Computed values

Crystal; Space group; Theory; Remark; Result
Ag9GaS6; P1; DFT-r2SCAN; -; "average QTAIM charge of Ag 0.38 e; average QTAIM charge of Ga 1.32 e; average QTAIM charge of S -0.79 e"
CsPbScI6; P312; r2SCAN+rVV10 shifted to the HSE06 gap; -; "static refractive index n(0) 2.03; clamped-ion dielectric permittivity ε(∞) 4.11; index of refraction at 589 nm 2.14; birefringence Δn at long wavelengths 0.080; birefringence (λ = 589 nm) 0.119; Abbe value 11"
SrTiF6·2H2O; P21/c; DFT-r2SCAN; -; "electron density-of-states effective mass 45 m_e; effective density of states at the conduction band edge at 300 K 7.7e+21 cm^-3; energy difference between the first and second conduction bands 0.00 eV; effective mass of a hole (m*_h) 45 m_e; valence band DOS mass 21 m_e; effective density of states in the valence band at 300 K 2.5e+21 cm^-3"
Cr2Pt8P; P4/mmm; DFT-r2SCAN; -; "orbital-resolved DOS at E_F for Cr 3d (eV⁻¹ per Cr atom) 1.46; orbital-resolved DOS at E_F for Pt 5d (eV⁻¹ per Pt atom) 0.79; orbital-resolved DOS at E_F for P 3p (eV⁻¹ per P atom) 0.14"
YMg3Rh4; P4/mmm; DFT-r2SCAN; -; mean ε2 over 800–2500 nm (interband only, no Drude term) 29
TmHfF7; P21; r2SCAN shifted to the HSE06 gap; 4f levels left out; "energy at which direct absorption first reaches 1 per micrometre 9.50 eV; computed absorption edge offset above E_g 0.32 eV; energy at which direct absorption first reaches 10 per micrometre 9.61 eV; optical absorption coefficient for vertical transitions at a wavelength of 589 nm 0.00 per μm; theoretical maximum power conversion efficiency of a 0.5 μm thick solar cell from direct absorption 0.0 %"
BaCuO2Cl; Cmcm; DFT-r2SCAN; -; energy separation ΔE to the next valence band 0.02 eV
TiO(IO3)2; Cmc21; DFT-HSE06; -; computed electronic band gap 3.85 eV
Ta3Nb8; C2/m; DFT-r2SCAN; -; "R(450 nm) 53 %; R(550 nm) 49 %; R(633 nm) 51 %; R(650 nm) 53 %"
PaOTeI; R3m; DFT-HSE06; -; "computed lowest direct bandgap 0.77 eV; computed band gap with SOC 0.56 eV; computed spin-orbit-corrected direct band-gap energy 0.61 eV"
Ti2Ni2RhIrGa2; P-4m2; DFT-r2SCAN; -; "computed lowest direct bandgap 0.24 eV; computed band gap with SOC 0.00 eV"
SrAu9Al2; I41/amd; DFT-r2SCAN; -; "principal EFG component V_zz at the Sr site -0.50 ×10²¹ V/m²; EFG asymmetry parameter η at the Sr site 0.00; magnitude of the Sr quadrupole coupling constant 3.67 MHz; highest Sr NQR frequency 0.612 MHz; principal EFG component V_zz at the Al site 1.35 ×10²¹ V/m²; EFG asymmetry parameter η at the Al site 0.27"